Simulation summary

* K2UO4 (No. 139): r2SCAN static k value 12
* C14H14PtO16 (P-1): r2SCAN+rVV10 CBM effective mass 1.80 m0